First-principles data

According to r2SCAN+rVV10, C13H16N2O9 (P21) has a mean atomic volume of 8.5 Å^3/atom.

According to r2SCAN+U, MnAlO4 (No. 109) has a bulk modulus of 222 GPa.